Computed values

Q: What does HSE06, on the structure from r2SCAN+rVV10, of the electrons alone, at long wavelengths give for InAlSb2 in P-4m2?
A: The optical birefringence from the HSE06 hybrid functional is 0.003 and the refractive index n (HSE06) is 3.382.

Task: estimate the HSE06, on the structure from r2SCAN+rVV10, of the electrons alone, at long wavelengths result for Sn2MgO5 in No. 63.
Answer: optical birefringence from the HSE06 hybrid functional 0.036 and refractive index n (HSE06) 1.834

Q: What does HSE06, on the structure from r2SCAN+rVV10, of the electrons alone, at long wavelengths give for ScSbS3 in No. 11?
A: The optical birefringence from the HSE06 hybrid functional is 0.654 and the refractive index n (HSE06) is 2.750.

Task: estimate the HSE06, on the structure from r2SCAN+rVV10, of the electrons alone, at long wavelengths result for Ga2Se5 in I4/m.
Answer: optical birefringence from the HSE06 hybrid functional 0.608 and refractive index n (HSE06) 3.066